First-principles data

rhombohedral KTaO3 (R-3); r²SCAN; highest zone-center phonon frequency of the computed cell 791.1 1/cm
orthorhombic AlO (Imm2); GGA-PBEsol; highest zone-center phonon frequency of the computed cell 710.3 1/cm
cubic BaF2; HSE; highest zone-center phonon frequency of the computed cell 316.4 1/cm
trigonal FrRb2I3 (P-3m1); GGA-PBEsol; highest zone-center phonon frequency of the computed cell 87.51 1/cm
orthorhombic CaN6 (Fddd); SevenNet-l3i5 (machine-learned potential); highest zone-center phonon frequency of the computed cell 2229 1/cm
Nb4Pt (Fmmm); PET-MAD-S 1.6 (machine-learned potential); highest zone-center phonon frequency of the computed cell 237.7 1/cm
Cu8SnSi (P4/m); GGA-PBEsol; highest zone-center phonon frequency of the computed cell 287.3 1/cm; enthalpy of mixing ΔH_mix from the I4/m end members Cu4Si and Cu4Sn 5.578 meV/atom
orthorhombic TlCl (Cmcm); r2SCAN+rVV10; highest zone-center phonon frequency of the computed cell 124.5 1/cm
triclinic CuAgCdGeS2Te2 (P1); HSE; highest zone-center phonon frequency of the computed cell 354.9 1/cm; enthalpy of mixing ΔH_mix from the C2 end members Cu2CdGeS2Te2 and Ag2CdGeS2Te2 1.877 meV/atom
MgSe (I-4m2); PET-OMat-S (machine-learned potential); highest zone-center phonon frequency of the computed cell 295.1 1/cm
monoclinic Sr2TlGa3P4 (Cm); r²SCAN; highest zone-center phonon frequency of the computed cell 326.0 1/cm; enthalpy of mixing ΔH_mix from the R-3m end members SrGa2P2 and SrTl2P2 14.54 meV/atom
tetragonal ordered Hf0.5Ti0.5GeO4 (I-4); r²SCAN; highest zone-center phonon frequency of the computed cell 808.8 1/cm; enthalpy of mixing ΔH_mix from the I41/a end members HfGeO4 and TiGeO4 14.93 meV/atom